Within PBEsol, InAl2Sb3 (space group I-4m2) is found to have a bulk modulus of 50 GPa.
Dy2O2Se (space group P-3m1) was studied in MACE-MPA-0 (machine-learned potential), where its formation enthalpy equals -3.2 eV per atom.
GaSb3SeTe5 (space group Pm) was studied in SCAN+rVV10 (remark: doubtful: it includes the strain energy of another functional's geometry), where its formation enthalpy equals -0.1 eV per atom.
Within PET-OMat-S (machine-learned potential), delta-AuSn (space group P63/mmc) (+0.5% uniaxial strain along [11-20]) is found to have an energy relative to the unstrained structure of 0.091 meV atom⁻¹ and a longitudinal stress in uniaxial tension (+) or compression (−) of 0.232 GPa.
Within PET-OMat-S (machine-learned potential), K2MnCl4Br2 (space group I4/mmm) is found to have a formation enthalpy of -1.5 eV per atom.
ZrSrO3 (space group Pnma) was studied in PBEsol (remark: without LO-TO splitting), where its highest-frequency Γ mode without LO–TO splitting equals 776 1/cm.
CoRh3Si8 (space group P422) was studied in r²SCAN, where its N(E) within ~0.4 eV of EF equals 0.293 states/eV per atom, its frequency of the highest optical mode at Γ in the computed cell equals 426.4 1/cm and its mixing enthalpy with respect to I4/mcm CoSi2 and I4/mcm RhSi2 equals 13.50 meV atom⁻¹.
Cu2Ba2STe2 (space group C2/m) was studied in r²SCAN (remark: doubtful), where its static k value equals 16.
Cu2AgSbO4 (space group I-42m) was studied in PBEsol, where its wavenumber of the lowest-lying optical phonon at the Brillouin zone centre (negative if imaginary) equals -75.41 1/cm.
ordered Al0.5Ga0.5As0.75Sb0.25 (space group Amm2) was studied in OFR2, where its calculated Eg equals 0.6 eV.
Ga3AlN2As2 (space group Cm) was studied in LDA (remark: doubtful: it includes the strain energy of another functional's geometry), where its formation enthalpy equals -0.4 eV per atom.
Within PBEsol on HSE06 bands + SOC, LiNbPtCd (space group F-43m) is found to have a direction-averaged hole drift mobility at room temperature of 635.4 cm²/Vs.
Hg2SnSiBi4 (space group I-4) was studied in PBEsol, where its N(E) within ~0.2 eV of EF equals 0.170 states/eV per atom.
Within DD-RSH-CAM, Ca4SSe3 (space group Cmmm) (-3.6% biaxial strain in the (001) plane) is found to have a calculated Eg of 3.3 eV.
Within optB88-vdW, Mo2VTa3 (space group P4/mmm) is found to have a N(E) within ~0.2 eV of EF of 1.085 states/eV per atom.
Within HSE06, Sr2Ca2Mg2P2BiSb (space group Cm) is found to have an a of 16.83 Å, a b lattice parameter of 4.441 Å, a length of lattice vector c of 7.753 Å, a ρ_calc of 3.993 g/cc, an average nearest-neighbor distance of 2.808 Å and a lattice parameter β (conventional cell) of 90.24 °.
Within HSE06, ordered Sn2.5Si1.5Pb (space group R3m) is found to have a N(E) within ~0.2 eV of EF of 0.265 states/eV per atom.
ordered In0.25Ga0.25Al0.5N (space group C2/m) (at a pressure of 2.5 GPa) was studied in PET-MAD-S 1.6+D3(BJ) (machine-learned potential), where its volume equals 9 Å³/atom.
Within r²SCAN, ordered In0.25Ga0.75N (space group I-42m) is found to have a static k value of 11.
Ta3ZrSi4Te4 (space group I4mm) was studied in SCAN+rVV10, where its N(E) within ~0.4 eV of EF equals 0.358 states/eV per atom and its mixing enthalpy with respect to P4/nmm TaSiTe and P4/nmm ZrSiTe equals 10.91 meV atom⁻¹.
Within SCAN+rVV10, MgRb2Cl2Br2 (space group I4/mmm) is found to have an electron band mass of 0.37 m_e.
TiCu2BaO3Se (space group P1) was studied in r2SCAN+D3(BJ)-ATM, where its volume equals 17 Å³/atom.
Within PBEsol, AlCo4Nb (space group F-43m) (uniaxial strain ∥ [001]: +1.5%) is found to have a volume of 12 Å³/atom.
Within PBEsol, ordered Mg0.25Cd0.5Zn0.25O (space group Pmm2) is found to have a formation enthalpy of -1.5 eV per atom.